Calculated properties

* amorphous InGaZnO4 with a low mass density of 4.75 g cm⁻³, O atom (bonded to 2 Ga and 1 Zn; 3.07 Å from the defect) at interstitial H (charge -1; as a hydroxyl; nearest metals Ga at 2.4 Å, Ga at 2.5 Å, Zn at 2.5 Å, Zn at 3.2 Å and In at 3.4 Å): DFT-r2SCAN (remark: such values missed their lab check; a learned potential made the glass; metals trap two of the electrons, and in HSE06 such forms are almost never as stable as charge +1; includes a lasting rearrangement of the glass) ¹⁷O quadrupole coupling constant (C_Q) 5.21 MHz, asymmetry parameter η of the electric field gradient tensor 0.53
* amorphous SiO2 with 4.1 OH per nm², inhibitor layer of (dimethylamino)trimethylsilane (bound by SiMe3(NMe2) + H* → SiC3H9* + C2H7N), 1.45 nm² cell, 0.7 molecules per nm²: r2SCAN+rVV10 (remark: one patch of a glass that a learned potential made; the slab has a lower form) mean surface-adsorbate Si-O bond length 1.65 angstrom, mean Bader charge of the largest adsorbed fragment of a molecule 0.88 e, change in cell dipole moment relative to the uninhibited surface, positive with the positive end outward 0.07 e Å
* amorphous In-Zn mixed oxide with a molar In-to-Zn ratio of 1:1, O atom (bonded to 3 In and 1 Zn; 3.29 Å from the defect) at interstitial H (charge -1; as a hydroxyl; nearest metals Zn at 2.4 Å, Zn at 2.6 Å, Zn at 2.7 Å, Zn at 2.7 Å and Zn at 2.9 Å): HSE06 on r2SCAN geometries (remark: such values missed their lab check; a learned potential made the glass; it may ionize in a larger cell; metals trap two of the electrons, and in HSE06 such forms are almost never as stable as charge +1; includes a lasting rearrangement of the glass) ¹⁷O quadrupole coupling constant (C_Q) 2.08 MHz
* CH3CH2CH2* dissociation to CH3CHCH2* + H* at the (111) surface of rhodium: RPBE//rev-vdW-DF2 (remark: not checked against measurements) energy change of the surface reaction, each species adsorbed on its own -0.39 eV
* Mo(110) with a (2×1) overlayer of 0.5 ML O in threefold hollow sites, reaction Hf(NMe2)4 → HfC6H18N3* + C2H6N* (Hf(NMe2)4 = tetrakis(dimethylamido)hafnium), 1.12 nm² cell, gas at 10 Pa: transition-state theory on rev-vdW-DF2//r2SCAN+rVV10 (remark: this method missed its lab check on sticking probabilities; no saddle was found; the adsorbed molecule has a nearly broken bond) log10(forward TOF / s⁻¹) at 250 °C, without the back reaction 4.1
* Cu in Fm-3m, cubic, point defect F_{i}, another low site, F next to 4 Cu, 1.55 Å from the nearest ideal Cu site: DFT-r2SCAN F vibrational energy ħω (lowest of three modes, frozen host lattice) 48 meV, second-lowest of the three local vibrational mode energies of F (host atoms fixed) 48 meV, vibrational quantum hν of F in a rigid host (stiffest of three modes) 48 meV
* β-Si3N4 in P6_3/m, hexagonal, point defect Y_{Si}, charge 0, spin 1/2, about Cs symmetry, nucleus: N with 3 Si at 1.75 to 1.78 Å, 2.84 Å from the atom with the most spin, mean of 2 alike: DFT-HSE06 integrated p spin density inside the atomic PAW sphere 0.069 electrons
* gas-phase reaction VO(OtBu)3 → VO(OtBu)2 + OtBu: ωB97M(2)//PBE0-D3(BJ) (remark: not checked against measurements) BDE at 298 K 395.6 kJ mol⁻¹
* free-standing (101) slab of polar orthorhombic (Pca21) HfO2 with 8 cation layers, polar axis c, with 5 H2O taken up on each face per 36 Å² cell: r2SCAN on r2SCAN+rVV10 geometries (remark: the same calculation in r2SCAN+rVV10 missed its lab check; includes the effect of the field from its faces' net charge; it may have no barrier to the lower form; only metastable) ΔE per adsorbed H2O with respect to the clean film (negative when adsorption is favored) -1.207 eV
* SiH2Cl2 adsorption complex on an isolated two-dimensional MoS2 single layer, coverage 0.72 per nm², intact: r2SCAN+rVV10 (remark: not checked against measurements) energy of adsorption, negative when adsorption is favorable -0.32 eV
* beta-Ga2O3 (C2/m) containing 3.2×10²¹ hafnium atoms per cubic centimeter in place of 8.33% of its gallium atoms, periodic array of neutral dopants, site beside 6 O, at the undoped r2SCAN lattice, no spin-orbit coupling: TASK on r2SCAN geometries (remark: not checked against measurements) height of the Fermi level above the conduction band bottom in the undoped crystal with the same free-electron density and a uniform neutralising background 1.837 eV
* hydrogenated amorphous carbon (a-C:H) with 36% H (modelled as C96H54), reaction C=C + HF → C(F)-CH of one molecule with one C=C bond, at one 1.32 Å bond picked as typical, with the attacked C bonded to 3 C, and the double bond's other C to 3 C at angles of 116° and 126° to the bond: transition-state theory on r2SCAN+rVV10 (remark: not checked against measurements; the glass is a bond-switching model; no tunnelling or back reaction) pre-exponential factor including the ZPE term at 25 °C (log10 of the value in s⁻¹) 12.7, log₁₀ k (k in s⁻¹, from the reactant complex, 400 °C) -5.3, common logarithm of the rate per bond in s⁻¹ at sorption equilibrium with 1 bar of gas at 400 °C -7.5, pre-exponential factor including the ZPE term at 400 °C (log10 of the value in s⁻¹) 12.1, log₁₀ k (k in s⁻¹, from the reactant complex, 900 °C) 1.9, common logarithm of the rate per bond in s⁻¹ at sorption equilibrium with 1 bar of gas at 900 °C -1.8
* amorphous Ga-Zn mixed oxide with a molar Ga-to-Zn ratio of 1:5, O atom (bonded to 1 Ga and 3 Zn; 2.81 Å from the defect) at an O vacancy holding one H (charge +1; as H on metal; the missing O was bonded to 1 Ga and 3 Zn; nearest metals Zn at 1.5 Å, Zn at 2.1 Å, Zn at 2.1 Å, Ga at 2.4 Å and Zn at 3.4 Å): DFT-r2SCAN (remark: not checked against measurements; a learned potential made the glass; without the cell's charged background, about 0.2 eV higher per unit of positive charge; with the core hole its sign may differ) initial-state O 1s core-level binding energy shift relative to the O average in the defect-free film -0.05 eV, initial-state contribution to the O 1s binding energy shift, referenced to the same atom with no defect present 0.19 eV
* O vacancy with added H near the interface of SiO2 on the polar faces of GaN, 0.7 Å into the amorphous SiO2 from interface 1, the Ga face, (0001), of GaN against SiO2: DFT-r2SCAN (remark: one site in one model; not checked against measurements) passivation reaction energy Er (products minus reactants) using H2 molecules as the reference, with the Fermi level halfway between the GaN band edges -1.19 eV
* amorphous Al2O3 with 7.2×10¹⁴ OH/cm², reaction O-H* + MoOCl4 → O-MoOCl3* + HCl at a full inhibitor layer of butylphosphonic acid (bound by BuPO3H2 + OH* → PC4H10O3* + H2O; 5.4 per nm²), less one molecule per cell,, 1.11 nm² cell, gas at 10 Pa: transition-state theory on HSE06-D3(BJ)//r2SCAN+rVV10 (remark: not checked against measurements; from a constrained structure, not a true saddle; one patch of a glass that a learned potential made; the reference layer relaxed to a lower form; the slab has a lower form; the true top may be higher; with estimated vibrations) log10 of the site-normalised net rate (s⁻¹) at 250 °C, parallel reactions not considered -10.1, log10 of the site-normalised net rate (s⁻¹) at 400 °C, parallel reactions not considered -8.0, log10 of the site-normalised net rate (s⁻¹) at 550 °C, parallel reactions not considered -6.6
* non-polar orthorhombic (Pbcn) HfO2 with Al on 12.5% of the cation sites and compensating vacancies on 3.12% of the O sites, stress-free, one quasi-random Hf28Al4O62 cell: r2SCAN+rVV10 volume/cation 35.29 Å3
* bare Ru(0001) surface, ordered monolayer of the carboxylic acid C11H5F17O2 (R-COOH → RCOO* + ½ H2, R = 1H,1H,2H,2H-perfluorodecyl), 2.65 molecules per nm², 1 per cell: rev-vdW-DF2 (remark: not checked against measurements) energy of reaction per attached molecule starting from the unfunctionalised substrate and the gas (negative if downhill) -2.00 eV, reaction energy per unit area relative to the uncoated surface and gas-phase molecules (negative = favorable) -5.3 eV/nm², work function of the surface without the monolayer 5.35 eV
* gas-phase oxidative addition Ru(C2H5)Cp(CO) + H2 → RuH2(C2H5)Cp(CO): ωB97M-V//ωB97X-D3(BJ) (remark: this method missed its lab check on activation energies; part of the path wasn't followed, so the barrier may be higher; a lower saddle may exist; one step's saddle wasn't found in DFT) TS enthalpy at 298 K relative to separated reactants (singlet pathway, step 1 of 2) 58.7 kJ mol⁻¹
* H2Se adsorbed on Si(100)-(2×1), with one H on each dimer atom, coverage 0.85 per nm², intact: rev-vdW-DF2//r2SCAN+rVV10 (remark: not checked against measurements) energy of adsorption, negative when adsorption is favorable -0.17 eV
* freestanding (001)-oriented tetragonal ZrO2 (P42/nmc) thin film with a thickness of 6 cation layers, indexed on a 3.6 × 3.6 × 5.2 Å cell, in-plane lattice relaxed, with areas as cut, bare: r2SCAN+rVV10 (remark: not checked against measurements; the film left that phase as it relaxed, and what it became depends on the search) lower principal in-plane strain from the bulk's lattice (positive if tensile) -5.97 %, higher principal in-plane strain from the bulk's lattice (positive if tensile) 6.95 %, energy gained by relaxing the in-plane lattice 104.3 meV per cation
* NbAs in I4_1md, tetragonal, freestanding 0.69 nm (100) film, 4 atomic layers, with 2.4 H atoms/nm² adsorbed in an ordered layer on the top face: PBEsol on rescaled r2SCAN geometries (remark: a slightly lower magnetic state may exist) DOS at EF per conductor atom 0.755 states/(eV atom)
* N dangling bond (backed by two Al and one Ga) with O in place of the N near the interface of SiO2 on the polar faces of Al0.25Ga0.75N, 1.0 Å into the Al0.25Ga0.75N from interface 2, the N face, (000-1), of Al0.25Ga0.75N against SiO2: DFT-r2SCAN (remark: one site in one model; not checked against measurements) passivation reaction energy (negative if exothermic) exchanging atoms with O2 molecules and N2 molecules (Fermi level at mid-gap of Al0.25Ga0.75N) -4.42 eV
* bare TiSi2 (001) substrate (C54 phase), C atom (in C8H21N2Si; bonded to N and 3 C; one of 2 alike) of reacted SiH2(NHtBu)2 (split into C8H21N2Si (on Si and Ti) and H (on Si)), coverage 0.64 per nm²: r2SCAN on r2SCAN+rVV10 geometries (remark: the thin slab distorts; the surface is metastable, as it has a lower form; other products may be lower; the hole is probably overscreened in this small cell) net Bader charge of the core-ionized carbon atom, core-hole charge included -0.73 e, adsorbate Bader electron gain in the core-hole state (overstates charge transfer) 0.61
* amorphous In-Ga-Zn-O (In:Ga:Zn = 2:3:1), In atom (with a share of the trapped electrons; neighbours O at 2.12, 2.14, 2.17 and 2.22 Å; nearest metal Ga at 2.75 Å; 3.86 Å from the defect) at interstitial H (charge -1; as a hydroxyl; nearest metals Ga at 2.5 Å, Ga at 2.7 Å, In at 2.8 Å, In at 3.0 Å and Ga at 3.2 Å): LAK on r2SCAN geometries (remark: such values missed their lab check, which had only other elements; a learned potential made the glass; it may ionize in a larger cell; metals trap two of the electrons, and in HSE06 such forms are almost never as stable as charge +1; the sign means little, as η is near 1) ¹¹⁵In NMR quadrupolar coupling parameter C_Q 219 MHz, asymmetry parameter η of the electric field gradient tensor 0.95
* amorphous In-Ga-Zn-O (In:Ga:Zn = 1:3:2), O atom (bonded to 2 Ga and 2 Zn; 3.88 Å from the defect) at interstitial H (charge -1; as a hydroxyl; nearest metals Ga at 2.4 Å, Zn at 2.6 Å, In at 2.9 Å, Zn at 3.0 Å and Zn at 3.0 Å): LAK on r2SCAN geometries (remark: such values missed their lab check; a learned potential made the glass; metals trap two of the electrons, and in HSE06 such forms are almost never as stable as charge +1; includes a lasting rearrangement of the glass) ¹⁷O quadrupole coupling constant (C_Q) 3.35 MHz
* isolated H⁰–Sb⁰ atom pair, lowest electronic state found, relative to the separate atoms: scalar-relativistic LDA (remark: not checked against measurements) interatomic potential at 0.05 Å 9520.4 eV, interatomic potential at 0.07 Å 5942.5 eV, interatomic potential at 0.1 Å 3450.5 eV, interatomic potential at 0.125 Å 2385.5 eV, interatomic potential at 0.15 Å 1739.7 eV, interatomic potential at 0.2 Å 1036.8 eV
* monoanion [MnCl4(H2O)2]⁻ in water solution, octahedral, quintet: ωB97M-V/SMD//B3LYP-D4 with no outer waters highest occupied molecular orbital (HOMO) energy -9.303 eV, LUMO energy (may be a diffuse state) -2.040 eV, implicit solvation energy -248.4 kJ mol⁻¹, dipole moment about the center of mass 2.91 D
* the transition state of the gas-phase oxidative addition Rh(acac)(CO) + CH4 → RhH(acac)(CH3)(CO), singlet path, step 2 of 2; acac: acetylacetonate: ωB97X-D3(BJ) abs(ν_imag) 617 cm-1, net Hirshfeld charge on the first reactant moiety 0.05 e
* wurtzite AlN co-doped with Mg (8.33% of cation sites) and Hf (8.33% of cation sites), (0001) film at +3% biaxial strain, one quasi-random Al40Mg4Hf4N48 cell, single domain: DFT-r2SCAN (remark: not checked against measurements) piezoelectric stress constant e33 2.68 C m⁻², piezoelectric stress constant e31 -0.50 C m⁻², piezoelectric stress constant e15 -0.09 C m⁻², substrate-clamped piezoelectric coefficient (e31,f) -1.87 C m⁻²
* gaseous SnH2Me2⁻, doublet, anion of: dihydridodimethyltin: ωB97X-D3(BJ) (remark: the ion is at best metastable) largest C–Sn–H bond angle 165 deg, hydrogen–tin–hydrogen angle 95 deg
* tungsten (110) surface with adsorbed CO, 1.14 nm² cell: RPBE//rev-vdW-DF2 (remark: a forced packing, past saturation) average adsorption energy per adsorbate at a coverage of 17.6 nm⁻² (negative if bound) -0.34 eV
* monoclinic HfO2(010) between Mo(110) electrodes, Mo atom (bonded to 1 O at 2.16 Å and 8 Mo at 2.61 to 3.13 Å; in the electrode's outer plane) in a stack: PBEsol ΔSCF on r2SCAN geometries (remark: atoms' shifts narrowly missed their lab check; one small model of the interface) molybdenum 3d5/2 photoelectron binding energy Eb below the Fermi level, calibrated to one experimental reference line 228.02 eV, Mo 3d binding energy shift relative to the average peak position in the electrode interior -0.17 eV, initial-state ΔBE(Mo 3d) vs. mean line in the electrode interior -0.05 eV, final-state contribution to the Mo 3d core-level shift relative to the mean line inside the electrode -0.12 eV